Computed values

[PET-OMat-S (machine-learned potential)] MgCoCuO₃ in Pmn2₁: incompressibility = 60 GPa
[MACE-MPA-0 (machine-learned potential)] Cu2AlTeSe2 in Cmc21: incompressibility = 53 GPa
[SevenNet-l3i5 (machine-learned potential)] Ti₂Nb₃Ru₅ in C2/m: incompressibility = 226 GPa
[DFT-PBEsol] ZrCoBi in F-43m: incompressibility = 134 GPa
[DFT-PBEsol] MgCdAgInS4 in Cm: incompressibility = 58 GPa
[DFT-PBEsol] In₂Al₄N₃P₃ in Cm: incompressibility = 102 GPa
[DFT-PBEsol] VCrFe₂ in F4̄3m: incompressibility = 242 GPa
[DFT (r2SCAN)] ZrTiSn in I4/mmm (remark: doubtful): incompressibility = 112 GPa
[PET-MAD-S 1.6+D3(BJ) (machine-learned potential)] NaBaHgBi in F-43m: incompressibility = 25 GPa
[PET-OMat-S (machine-learned potential)] ordered Cd₀.₇₅Hg₀.₂₅S₀.₅Se₀.₂₅Te₀.₂₅ in Amm2: incompressibility = 44 GPa
[SG4] RbAgAu₂Se₂ in C2/m: incompressibility = 12 GPa
[hybrid DFT (HSE06)] Y₂IrAuC in P4/mmm: incompressibility = 130 GPa